Formula	Symmetry	Functional	Result
C20H20N2NiO10	P-1	r²SCAN+rVV10	VBM offset between the two spin channels 0.09 eV; onset of opposite-spin states above the bottom of the conduction band 0.03 eV
C14H10Br2HgN4S2	C2/c	r²SCAN+rVV10	m_e* (⊥ bc) 7.7 m_e; electron mass parallel to the c-axis 13 m_e; electron effective mass along [010] 14 m_e
MnV2Se4S2	R3m	r²SCAN+rVV10	S 3p PDOS per atom integrated over occupied states 4.5; E_F-referenced center of mass of the occupied S 3p partial DOS -3.75 eV
Mg12Ag6Al	R-3	r2SCAN meta-GGA	DOS at E_F 0.31 per eV per atom
NaAg2SbCl6	R3	r²SCAN+rVV10	theoretical VBM–CBM gap 3.26 eV
CaAl2O4	P2_1/m	HSE06 hybrid DFT	theoretical VBM–CBM gap 6.89 eV
RhPt12Sb3	P4/mmm	r2SCAN meta-GGA	net magnetization 0.08 μB per atom
MgB12C2	Imma	r2SCAN meta-GGA	n-type DOS effective mass 1.1 m_e; effective DOS N_c (T = 300 K) 3e+19 cm^-3; energy separation between the two lowest conduction bands 0.43 eV; hole effective mass 0.99 m_e; density of states effective mass of holes 1.5 m_e; N_V (300 K) 4.6e+19 cm^-3
MoNi2Ir	I-4m2	r2SCAN meta-GGA	minimum Mo–Ni interatomic distance 2.60 Å; minimum Ni–Ir interatomic distance 2.60 Å
La4Pd3Au	Pmm2	r2SCAN meta-GGA	G-modulus 16.3 GPa; Young's modulus (Y) 45.4 GPa; Poisson's ratio 0.39; density ρ 8.49 g/cc; incompressibility K 69.8 GPa; elastic anisotropy (universal index) 0.73
CsTlUBr6	P-31c	r²SCAN+U	bromine electric field gradient (V_zz) 8.84 ×10²¹ V/m²; asymmetry parameter of the electric field gradient at Br 0.62; Br quadrupolar coupling constant C_Q (absolute value) 66.0 MHz; highest nuclear quadrupole resonance frequency of bromine 35.1 MHz
ZnScAlS4	Imma	r2SCAN meta-GGA	average Zn Bader charge 1.01 e; average Sc Bader charge 1.88 e; average Al Bader charge 2.36 e; average S Bader charge -1.31 e
Sr4CuRh2O9	C2	r2SCAN meta-GGA	net magnetization 0.10 μB per atom
Zr7Co2Pd2	Imm2	r2SCAN meta-GGA	average Zr Bader charge 1.10 e; average Co Bader charge -2.11 e; average Pd Bader charge -1.74 e
Ca2Os2Ge2C	C2/m	r2SCAN meta-GGA	calcium electric field gradient (V_zz) -0.69 ×10²¹ V/m²; asymmetry parameter of the electric field gradient at Ca 0.59; Ca quadrupolar coupling constant C_Q (absolute value) 0.681 MHz; highest nuclear quadrupole resonance frequency of calcium 0.141 MHz; germanium electric field gradient (V_zz) 10.1 ×10²¹ V/m²; asymmetry parameter of the electric field gradient at Ge 0.61
Sr5Sn2	Ibam	r2SCAN meta-GGA	average Sr Bader charge 1.03 e; average Sn Bader charge -2.59 e